First-principles data

rev-vdW-DF2//r²SCAN+rVV10 predicts that the reaction Mo(CO)6 → Mo(CO)5* + CO at a full inhibitor layer of hexanethiol (bound by HexSH + OH* → C6H13S* + H2O; 4.5 per nm²), less one molecule per cell, on a-Al2O3 with a surface OH coverage of 7.2 per nm² (1.11 nm² cell) (remark: not checked against measurements; from a constrained structure, not a true saddle; one patch of a glass that a learned potential made; the slab has a lower form) has an apparent activation energy relative to the separated reactants of 2.32 eV and an activation energy from the adsorbed state of 2.79 eV.
optB88-vdW//r²SCAN+rVV10 predicts that the reaction O-H* + AlMe2(OiPr) → O-AlMe2* + iPrOH (AlMe2(OiPr) = isopropoxodimethylaluminium) on a-HfO2 with a surface OH coverage of 6.7 per nm² (1.19 nm² cell) (remark: r2SCAN+rVV10 missed its lab check on barriers; one patch of a glass that a learned potential made) has an apparent activation energy relative to the separated reactants of -2.19 eV.
HSE06-D3(BJ)//r²SCAN+rVV10 gives the reaction N-H* + Ru(C6H6)(chd) → N-Ru(C6H6)(chd·H)* (Ru(C6H6)(chd) = (benzene)(1,3-cyclohexadiene)ruthenium) at a full inhibitor layer of acetic acid (bound by AcOH + NH2* → C2H3O2* + NH3; 4.3 per nm²) on non-crystalline Si3N4 with 4.3 surface NH2 and 4.3 surface NH per square nanometer (1.16 nm² cell) (remark: not checked against measurements; a spectator ligand has slipped on or left its metal; its edge-sharing tetrahedra may be unusually reactive; one patch of a glass that a learned potential made; the slab has a lower form) an apparent activation energy relative to the separated reactants of 1.49 eV, an activation energy from the adsorbed state of 2.34 eV, an inhibitor-induced shift in transition-state energy (inhibited minus uninhibited surface, each at its best site) of 0.54 eV and a final-state energy with products adsorbed, relative to reactants at infinite separation of 0.94 eV.
optB88-vdW//r²SCAN+rVV10 gives the reaction O-H* + MoCl5 → O-MoCl4* + HCl at a full inhibitor layer of ethanol (bound by EtOH + OH* → C2H5O* + H2O; 3.4 per nm²) on a-SiO2 with a surface OH coverage of 4.1 per nm² (1.45 nm² cell) (remark: not checked against measurements; one patch of a glass that a learned potential made; the slab has a lower form) an apparent activation energy relative to the separated reactants of 1.04 eV, an activation energy from the adsorbed state of 1.90 eV and an inhibitor-induced shift in transition-state energy (inhibited minus uninhibited surface, each at its best site) of 1.66 eV.
rev-vdW-DF2//r²SCAN+rVV10 predicts that the reaction Ru(EtCp)(dmpd) → Ru(dmpd)* + EtCp* (Ru(EtCp)(dmpd) = (2,4-dimethylpentadienyl)(ethylcyclopentadienyl)ruthenium) on clean (110) facet of W (1.13 nm² cell) (remark: r2SCAN+rVV10 missed its lab check on barriers; a higher saddle may lie on the way; crowded by its periodic images; the saddle may be that of another motion) has an apparent activation energy relative to the separated reactants of -2.80 eV.
PBE0-D3(BJ) on r²SCAN+rVV10 geometries predicts that the reaction Si-F + HF → Si-F + HF of one molecule with one Si-F bond in fluorine-doped silicate glass (SiOF) with 7 at% F (Si36F8O68 supercell) (lowest found in a search over such bonds) (remark: barely checked against measurements; the glass is a bond-switching model; probably about 0.2 eV too low, to judge by coupled cluster on molecules) has a saddle-point energy (isolated molecule + pristine glass taken as zero) of 1.17 eV.
optB88-vdW//r²SCAN+rVV10 predicts that the reaction Ru(EtCp)2 → C14H17Ru* + H* (by C-H scission; Ru(EtCp)2 = bis(ethylcyclopentadienyl)ruthenium) at a full inhibitor layer of butanethiol (bound by BuSH → C4H9S* + ½ H2; 5.7 per nm²) on clean (0001) facet of Ru (1.57 nm² cell) (remark: not checked against measurements; a structure isn't fully relaxed; from a constrained structure, not a true saddle) has an apparent activation energy relative to the separated reactants of 4.60 eV, an activation energy from the adsorbed state of 5.35 eV and an inhibitor-induced shift in transition-state energy (inhibited minus uninhibited surface, each at its best site) of 6.28 eV.
HSE06-D3(BJ)//r²SCAN+rVV10 gives the reaction O-H* + MoCl5 → O-MoCl4* + HCl on a-Ta2O5 with a surface OH coverage of 4.7 per nm² (1.27 nm² cell) (remark: r2SCAN+rVV10 missed its lab check on barriers; a higher saddle may lie on the way; one patch of a glass that a learned potential made; other bonds change too; the slab has a lower form) an apparent activation energy relative to the separated reactants of -2.45 eV.
rev-vdW-DF2//r²SCAN+rVV10 gives the reaction O-H* + MoCl5 → O-MoCl4* + HCl at a full inhibitor layer of butanethiol (bound by BuSH + OH* → C4H9S* + H2O; 2.7 per nm²) on amorphous TiO2 with 4.1 OH per nm² (1.46 nm² cell) (remark: not checked against measurements; a lower path may exist; an unconfirmed saddle; one patch of a glass that a learned potential made) an apparent activation energy relative to the separated reactants of -0.07 eV, an activation energy from the adsorbed state of 1.38 eV and an inhibitor-induced shift in transition-state energy (inhibited minus uninhibited surface, each at its best site) of 0.64 eV.
rev-vdW-DF2//r²SCAN+rVV10 predicts that the reaction MoCl5 → MoCl4* + Cl* at a full inhibitor layer of aniline (bound by aniline → C6H6N* + ½ H2; 3.4 per nm²) on bare WC(0001), ending in W (0.88 nm² cell) (remark: not checked against measurements; from a constrained structure, not a true saddle; the top may be a constrained point on the way into the layer) has an apparent activation energy relative to the separated reactants of -1.15 eV.
ωB97M-V//r²SCAN+rVV10 predicts that the reaction O-H* + Mo(NMe2)4 → O-Mo(NMe2)3* + HNMe2 (Mo(NMe2)4 = tetrakis(dimethylamido)molybdenum) on hydroxylated m-ZrO2(-111) with 4.5 × 10¹⁴ bridging OH/cm² (1.33 nm² cell) (remark: r2SCAN+rVV10 missed its lab check on barriers; a lower path may exist; its electronic state is in doubt) has an apparent activation energy relative to the separated reactants of -1.08 eV.
RPBE//r²SCAN+rVV10 predicts that the reaction AlMe3 → C3H8Al* + H* (by C-H scission; AlMe3 = trimethylaluminium) on bare Mo(110) (1.12 nm² cell) (remark: r2SCAN+rVV10 missed its lab check on barriers; a lower path may exist) has an apparent activation energy relative to the separated reactants of 0.01 eV.
r²SCAN+rVV10 predicts that the reaction Mo(PhEt)2 → C16H19Mo* + H* (by C-H scission, on the surface's metal atoms; Mo(PhEt)2 = bis(ethylbenzene)molybdenum) at a full inhibitor layer of butanethiol (bound by BuSH → C4H9S* + ½ H2; 5.6 per nm²), less one molecule per cell, on bare TiN(100) (1.78 nm² cell) (remark: not checked against measurements; a structure isn't fully relaxed; from a constrained structure, not a true saddle; the reference layer relaxed to a lower form) has an apparent activation energy relative to the separated reactants of 2.84 eV and an inhibitor-induced shift in transition-state energy (inhibited minus uninhibited surface, each at its best site) of 2.90 eV.
rev-vdW-DF2 on r²SCAN+rVV10 geometries predicts that the reaction Si-O + H2O → Si-OH + H-O of one molecule with one Si-O bond in MgSiO3 in the amorphous state (lowest found in a search over such bonds) (remark: barely checked against measurements; a learned potential made the glass; probably about 0.2 eV too low, to judge by coupled cluster on molecules; the search is unsure in glasses with a metal; the attacked bond doesn't fully break) has a saddle-point energy (isolated molecule + pristine glass taken as zero) of 0.10 eV.
PBE0-D3(BJ) on r²SCAN+rVV10 geometries predicts that the reaction Si-N + HF → Si-F + H-N of one molecule with one Si-N bond in amorphous SiOCN with 11 at.% H (Si40O40N18C10H14 model) (at one 1.72 Å bond picked as typical, with the attacked Si bonded to 2 O and 2 N, and the leaving N to 3 Si at angles of 122° and 127° to the bond) (remark: barely checked against measurements; the glass is a bond-switching model; probably about 0.2 eV too low, to judge by coupled cluster on molecules; the attacked bond doesn't fully break) has a saddle-point energy (isolated molecule + pristine glass taken as zero) of 1.11 eV and a ΔE‡ relative to the molecule's lowest minimum beside the bond of 1.41 eV.
r²SCAN+rVV10 gives the reaction O-H* + HfCl4 → O-HfCl3* + HCl at a full inhibitor layer of aniline (bound by aniline + OH* → C6H6N* + H2O; 4.2 per nm²), less one molecule per cell, on Cu2O(100) model of the Cu native oxide, with 5.6 bridging OH sites per nm² (1.43 nm² cell) (remark: not checked against measurements) an apparent activation energy relative to the separated reactants of -0.54 eV, an activation energy from the adsorbed state of 0.84 eV, an inhibitor-induced shift in transition-state energy (inhibited minus uninhibited surface, each at its best site) of 0.38 eV, a final-state energy with products adsorbed, relative to reactants at infinite separation of -0.75 eV and an overall reaction energy, separated reactants to separated products of -0.58 eV.
rev-vdW-DF2//r²SCAN+rVV10 gives the reaction RuO4 → RuO3* + O* at a full inhibitor layer of pyrrole (bound by pyrrole → C4H4N* + ½ H2; 4.0 per nm²), less one molecule per cell, on bare Cu(111) (1.48 nm² cell) (remark: not checked against measurements) an apparent activation energy relative to the separated reactants of -1.51 eV, an activation energy from the adsorbed state of 1.06 eV and an inhibitor-induced shift in transition-state energy (inhibited minus uninhibited surface, each at its best site) of 0.28 eV.
r²SCAN+rVV10 predicts that the reaction Si-O + H2O → Si-OH + H-O of one molecule with one Si-O bond in borophosphosilicate glass with three B and two P to 14 Si (modelled as Si28B6P4O75) (at one 1.62 Å bond picked as typical, with the attacked Si bonded to 4 O, and the leaving O to 2 Si at an angle of 143° to the bond) (remark: barely checked against measurements; the glass is a bond-switching model; probably about 0.2 eV too low, to judge by coupled cluster on molecules) has a saddle-point energy (isolated molecule + pristine glass taken as zero) of 1.30 eV and a ΔE‡ relative to the molecule's lowest minimum beside the bond of 1.64 eV.
rev-vdW-DF2 on r²SCAN+rVV10 geometries gives the reaction Si-N + HF → Si-F + H-N of one molecule with one Si-N bond in Si-rich hydrogenated amorphous silicon nitride (a-SiN:H, 13 at.% H, Si52N56H16 supercell) (at one 1.75 Å bond picked as typical, with the attacked Si bonded to 1 H and 3 N, and the leaving N to 3 Si at angles of 108° and 125° to the bond) (remark: barely checked against measurements; the glass is a bond-switching model; probably about 0.2 eV too low, to judge by coupled cluster on molecules; the attacked bond doesn't fully break) a saddle-point energy (isolated molecule + pristine glass taken as zero) of 0.63 eV and a ΔE‡ relative to the molecule's lowest minimum beside the bond of 1.12 eV.
r²SCAN+rVV10 predicts that the reaction O-[C3H9Si]* + MoO2Cl2 → O-MoOCl2(O[C3H9Si])* at a full inhibitor layer of (dimethylamino)trimethylsilane (bound by SiMe3(NMe2) + H* → SiC3H9* + C2H7N; 2.7 per nm²) on amorphous WO3, OH coverage 4.1 nm⁻² (native WOx model) (1.46 nm² cell) (remark: not checked against measurements; one patch of a glass that a learned potential made) has an apparent activation energy relative to the separated reactants of 1.44 eV, an activation energy from the adsorbed state of 1.87 eV and a final-state energy with products adsorbed, relative to reactants at infinite separation of -0.13 eV.
r²SCAN+rVV10 predicts that the reaction Hf-O + H2O → Hf-OH + H-O of one molecule with one Hf-O bond in amorphous Hf2Si2O5N2 (lowest found in a search over such bonds) (remark: barely checked against measurements; a learned potential made the glass; probably about 0.2 eV too low, to judge by coupled cluster on molecules; the search is unsure in glasses with a metal; the attacked bond doesn't fully break) has a saddle-point energy (isolated molecule + pristine glass taken as zero) of -1.05 eV.
HSE06-D3(BJ)//r²SCAN+rVV10 predicts that the reaction O-H* + MoCl5 → O-MoCl4* + HCl at a full inhibitor layer of butanethiol (bound by BuSH + OH* → C4H9S* + H2O; 4.1 per nm²), less one molecule per cell, on amorphous MoO3 with 4.1 OH per nm² (a model of molybdenum's native oxide) (1.46 nm² cell) (remark: not checked against measurements; from a constrained structure, not a true saddle; one patch of a glass that a learned potential made; the products lie above the transition state) has an apparent activation energy relative to the separated reactants of -0.05 eV and an inhibitor-induced shift in transition-state energy (inhibited minus uninhibited surface, each at its best site) of 0.07 eV.